Calculated properties

We ran HSE06 + SOC on the junction between ZnSe and Zn0.4375Mg0.5625S0.9375Te0.0625, strained to ZnSe (001) and found that its electron barrier from the first layer into the second is 0.337 eV, its hole barrier from the first layer into the second is 0.578 eV, its calculated first layer's gap is 2.323 eV and its calculated second layer's gap is 3.238 eV.
When the Sc3Os–a-ZrO2 interface is calculated with r2SCAN with HSE06 band edges (remark: a learned potential made the glass; doubtful), the hole barrier is 4.347 eV.
We ran r2SCAN with HSE06 band edges on Pt3Sn in contact with Ge(110) (remark: this method failed its lab check) and found that its electron barrier is 0.58 eV and its hole barrier is 0.07 eV.
When P6_3/mmc Pr(0001) on top of I4/mmm Mn2Au(103) is calculated with r2SCAN+rVV10, the work of separation is 2.57 J/m², the shortest distance across is 2.93 Å and the contact potential is -1.11 eV.
When IrGa in contact with GaSb(110) is calculated with r2SCAN with HSE06 band edges (remark: this method failed its lab check), the electron barrier is 0.22 eV and the hole barrier is 0.32 eV.
When the R-3m NaLuS2(0001)/P6_3/mmc MoSe2(0001) interface is calculated with r2SCAN+rVV10 with HSE06 band edges, the valence offset (film less substrate) is 0.87 eV and the conduction offset (film less substrate) is 2.71 eV.
When monolayer α-In2Se3 (tetrahedral In down) on NbC(100) is calculated with r2SCAN+rVV10 with HSE06 band edges (remark: this method failed a lab check: a barrier's change between two contacts, against spectra), the electron barrier is -0.005 eV and the hole barrier is 1.543 eV.
We ran a dielectric-dependent hybrid + SOC on β-Al0.5In0.5GaO3/β-Al0.25In0.5Ga1.25O3 on β-Al0.5In0.5GaO3(001) (remark: this method failed a lab check: barrier for holes) and found that its hole barrier from the first layer into the second is 0.054 eV.
We ran r2SCAN+rVV10 on Pnma LaYO3(100) on top of Fm-3m Ni(110) (remark: this method missed its lab check) and found that its static permittivity of the film's bulk crystal along the normal is 27.6 and its electronic permittivity of the film's bulk crystal along the normal is 4.32.
When the Si–a-Al0.5Hf0.5O1.27N0.32 interface is calculated with dielectric-dependent PBE0 (remark: a learned potential made the glass; this method failed its lab check), the calculated insulator gap is 5.512 eV.
When Pm-3m MgAg(111) on Fd-3m LaRh2(111) is calculated with r2SCAN+rVV10, the work of separation is 2.40 J/m², the shortest distance across is 2.45 Å and the contact potential is 0.39 eV.
We ran dielectric-dependent PBE0 on the GaN–a-Dy0.7Ga0.3O0.91N0.39 interface (remark: a learned potential made the glass; 4f levels left out) and found that its calculated insulator gap is 3.864 eV.
We ran r2SCAN+rVV10 on R3m NiS(02-21) on top of R-3m Bi2Se3(0001) (remark: this method failed a lab check: work of separation) and found that its work of separation is 0.41 J/m².
When Pt3Sn(111) bonded to Si2N2O(110) is calculated with r2SCAN+rVV10, the spacing is 2.27 Å.
We ran r2SCAN+rVV10 with HSE06 band edges on the Pmmn TaNi3(010)/P6_3mc CdS(10-10) interface (remark: this method failed a lab check: a barrier's change between two metals on one substrate) and found that its electron barrier is 0.19 eV and its hole barrier is 2.01 eV.
We ran r2SCAN+rVV10 on I-42d AgInS2(110) on top of P-4m2 AlInP2(112) [zincblende (110)], lattice match 2 and found that its work of separation is 1.55 J/m², its shortest distance across is 2.28 Å and its interface dipole is 0.23 eV.